crystal  system  method  remark  result
clean Re(0001)  reaction TiCl4 → TiCl3* + Cl* (dissociative adsorption), cell cross-section 1.05 nm² parallel to the surface  r²SCAN+rVV10  this method missed its lab check on barriers; a higher saddle may lie on the way; other bonds change too; the saddle covers only a later part of the step; the saddle covers only part of the step  reverse barrier 0.24 eV
sublimation 1/2 Ga2(NHtBu)2(NMe2)4(s) → GaC8H22N3(g)  hypothetical molecular crystal isostructural with its aluminum counterpart, space group P21/c, 2 formula units per primitive cell  PBE0-D4//rev-vdW-DF2  the same calculation in rev-vdW-DF2 missed its lab check on differences between like compounds  vibrationless sublimation energy Δ_subE at 0 K 160.1 kJ/mol; heat of sublimation at 298 K (approximated as static energy − 2RT) 155.1 kJ/mol
the gas-phase ion-pair formation e⁻ + [AlI3]2 → AlI3⁺ + AlI3⁻ + e⁻  -  CCSD(T)//ωB97X-D3(BJ)  not checked against measurements  reaction threshold energy from thermochemistry at 0 K 8.64 eV
bilayer with SnS2 below and HfSSe above, AbC AcB stacking, HfSSe layered S-Hf-Se from the bottom  anion positions in capital letters, lowest plane first, strained to remove the lattice mismatch  LDA  not checked against measurements  energy of the valence band top measured from the vacuum level above -5.828 eV; E_C − E_vac,top -5.517 eV
an N dangling bond (backed by two Si) with added F near the interface of Si3N4 on the polar faces of GaN  2.5 Å into the amorphous Si3N4 from interface 2, the N face, (000-1), of GaN against Si3N4  HSE06  one site in one model; the passivant doesn't stay bonded at the defect; the defect moves or rebonds away from this site  spin-only total magnetic moment of the supercell, charge state +2 0.00 μ_B; shortest bond distance from the F atom, to a neighbouring Si, charge state +2 1.594 angstrom; IAO atomic charge of F for the defect in charge state +2 -0.53 e
bare bixbyite In2O3(111)  reacted H2O2 (split into HO2 (on In) and H (on O)), coverage 0.56 per nm²  r²SCAN on r²SCAN+rVV10 geometries  other products may be lower  E_vac(with adsorbate) − E_vac(without adsorbate) -0.35 eV
surface reaction cyclo[C(C(CH2)(CH3))CHCHC(CH3)(O)CHCH](a) → cyclo[C(C(CH)(CH3))CHCHC(CH3)(O)CHCH](a) + H(a) on the Ru(10-11) facet  -  rev-vdW-DF2  not checked against measurements  reaction energy with each species adsorbed separately -0.23 eV
OH-terminated α-cristobalite SiO2(101) bearing 4.9 single Si–OH groups per square nanometer  C atom (in C8H17FeN2; bonded to H, N and 2 C; one of 2 alike) of the adsorbed product of the step O-H* + Fe(iPr-amd)2 → O-Fe(iPr-amd)* + HiPr-amd (iPr-amd = N,N'-diisopropylacetamidinato), 0.61 nm⁻² coverage  r²SCAN ΔSCF on r²SCAN+rVV10 geometries  its lab check passed, but had no case like this; the product may have lower forms; less sure, as electrons probably drifted into a level that the hole pulls down  C 1s binding energy (referenced to the vacuum level of the adsorbate-free surface, calibrated to one measured line) 290.89 eV
amorphous Ga2O3 (a-Ga2O3)  O atom (bonded to 3 Ga at 1.89 to 1.90 Å), sample 7, generated by quenching, no defect introduced  r²SCAN with semicore states  such values missed their lab check; a learned potential made the glass  nuclear quadrupole coupling constant C_Q of ¹⁷O 5.76 MHz
clean InN(0001)-(2×2) surface with In adatoms  reaction NH2N(CH3)2(g) → NH2* + N(CH3)2* (dissociative adsorption; NH2 goes to the In rest atom and N(CH3)2 to the In adatom) at an adatom and the nearest rest atom (bare In and bare In), cell cross-section 1.30 nm² parallel to the surface  transition-state theory on HSE06-D3(BJ)//r²SCAN+rVV10  r2SCAN+rVV10 missed its lab check on barriers; its electronic state is in doubt  log10 of the rate in s⁻¹ per unoccupied site for gas-phase reactant at 1 Torr crossing the barrier at 400 °C 4.2; log10 of the rate in s⁻¹ per unoccupied site for gas-phase reactant at 1 Torr crossing the barrier at 550 °C 3.7; log10 of the rate in s⁻¹ per unoccupied site for gas-phase reactant at 1 Torr crossing the barrier at 700 °C 3.3
the gas-phase protolysis SiHCl3 + CH3SH → SiHCl2SCH3 + HCl  -  transition-state theory with Eckart tunneling on PW6B95-D3(BJ)//ωB97X-D3(BJ)  the same calculation in ωB97M-V missed its lab check on rates  log10 rate constant (cm3 molecule-1 s-1, 100 °C, high-P limit) -29.6; log10 rate constant (cm3 molecule-1 s-1, 200 °C, high-P limit) -26.4; log10 rate constant (cm3 molecule-1 s-1, 300 °C, high-P limit) -24.2; log10 rate constant (cm3 molecule-1 s-1, 400 °C, high-P limit) -22.7
adsorbed N atom on the W(100) surface  1.2 N/nm², most stable site  rev-vdW-DF2  -  largest atomic displacement in the host lattice 0.40 angstrom; energy penalty for host lattice deformation 0.63 eV